Computed values

Q: What does vdW-DF-cx give for a neutral Nb antisite on the Fe site in tetragonal Nb$_{2}$FePtSn$_{2}$ [I$\bar{4}$2d] (24-atom cell, chemical potentials of the pure elements) (remark: doubtful: it includes the strain energy of another functional's geometry)?
A: The formation energy is 3.83 eV.

Q: What does PET-OMAD-S (machine-learned potential) give for a neutral Te antisite on the Sb site in monoclinic Na$_{2}$ScSbTe$_{4}$ [P2/m] (32-atom cell, chemical potentials of the pure elements)?
A: The formation energy is 0.84 eV.